According to DFT (r2SCAN), grain boundary diffusion of Ti along the Σ5 (210)[001] symmetric tilt grain boundary in fcc Cu (remark: this method missed its lab check) has an E_m of the Ti–vacancy complex on Cu sites, ∥ [001] of 1.02 eV, a titanium interstitial or interstitialcy migration barrier in the [001] direction of 1.43 eV and a titanium interstitial or interstitialcy migration barrier in the [1-20] direction of 1.43 eV.